Computed values

1. ZnP2O6(001) slab (C2/c), 9.5 Å film: PBE mean nearest-neighbour distance 1.586 angstrom, film thickness t from the outermost nuclear positions 9.759 angstrom, minimum nearest-neighbour distance 1.480 angstrom
2. quartz (SiO2) (P3121), (0001)-oriented surface, 12.7 Å film: PBEsol mean nearest-neighbour distance 1.601 angstrom, film thickness t from the outermost nuclear positions 11.82 angstrom, minimum nearest-neighbour distance 1.520 angstrom
3. B1 LaSe(110) slab, 6.3 Å film: LDA mean nearest-neighbour distance 2.924 angstrom, film thickness t from the outermost nuclear positions 4.315 angstrom, minimum nearest-neighbour distance 2.853 angstrom
4. β-Sn3N4(0001) slab, 3.4 Å film: PBEsol mean nearest-neighbour distance 2.016 angstrom, film thickness t from the outermost nuclear positions 3.022 angstrom, minimum nearest-neighbour distance 2.002 angstrom
5. ordered Mg0.5Cd0.5Se(11-20) slab (P3m1), 4.3 Å film: PBE mean nearest-neighbour distance 2.544 angstrom, film thickness t from the outermost nuclear positions 2.639 angstrom, minimum nearest-neighbour distance 2.521 angstrom
6. ordered TiCl1.5Br1.5 (Cm), two-dimensional crystal, 2 layers: PBE+D3(BJ) mean nearest-neighbour distance 2.447 angstrom, height difference Δz between the highest and lowest atoms 9.284 angstrom, average interlayer distance d 6.197 angstrom
7. FeB(001) slab (Cmcm), 7.4 Å film: PBE mean nearest-neighbour distance 1.940 angstrom, film thickness t from the outermost nuclear positions 5.808 angstrom, minimum nearest-neighbour distance 1.777 angstrom
8. 2H-CuInO2 (P63/mmc), (11-20) surface, 8.3 Å film: PBEsol mean nearest-neighbour distance 1.895 angstrom, film thickness t from the outermost nuclear positions 6.605 angstrom, minimum nearest-neighbour distance 1.807 angstrom
9. ScPdZnAl (F-43m), (110) surface, 6.8 Å film: PBE mean nearest-neighbour distance 2.673 angstrom, film thickness t from the outermost nuclear positions 5.282 angstrom, minimum nearest-neighbour distance 2.639 angstrom
10. NaAlSi(100) slab (P4/nmm), 8.1 Å film: LDA mean nearest-neighbour distance 2.656 angstrom, film thickness t from the outermost nuclear positions 6.076 angstrom, minimum nearest-neighbour distance 2.416 angstrom
11. AgCuAl, (100) thin film, about 8 Å thick, with Ir for the outermost Ag: PBE mean nearest-neighbour distance 2.548 angstrom, height difference Δz between the highest and lowest atoms 6.567 angstrom, nearest-neighbour distance from a substitution site to the rest of the slab 2.479 angstrom
12. CaMn2Ge2(100) slab (I4/mmm), 5.9 Å film: PBEsol mean nearest-neighbour distance 2.517 angstrom, film thickness t from the outermost nuclear positions 4.112 angstrom, minimum nearest-neighbour distance 2.367 angstrom